Simulation summary

Crystal; Symmetry; Functional; Volume [Å³/atom]
NaBaLaI3Br3; P-6; r²SCAN+rVV10; 33.1